{"compound": "hydroxylated (111)-oriented slab of bixbyite In2O3 with 3.4 bridged OH groups per nm²", "system": "surface In atom (bonded to 5 O; 1.5 Å below the adsorbate-free surface's top heavy atom) beside the adsorbed product of the step O-ZnEt* + H2O → O-Zn(OH)* + C2H6 (earlier: ZnEt2 binds at O-H and loses Et as C2H6), areal coverage of 0.56 per square nanometer", "method": "r2SCAN+rVV10", "remark": "the product may have lower forms", "shortest bond length In-O [Å]": 2.09, "longest bond length In-O [Å]": 2.28}
{"compound": "amorphous InGaZnO4 with a surface OH density of 6.9 nm⁻²", "system": "surface In atom (bonded to 4 O; 1.2 Å below the adsorbate-free surface's top heavy atom) beside the adsorbed product of the step O-H* + O-ZnEt* → (O)2Zn* + C2H6 (earlier: ZnEt2 binds at O-H and loses Et as C2H6), areal coverage of 0.86 per square nanometer", "method": "r2SCAN+rVV10", "remark": "one small patch, and a learned potential made the glass; the surface is metastable, as it has a lower form; the product may have lower forms", "shortest bond length In-O [Å]": 2.04, "longest bond length In-O [Å]": 2.20}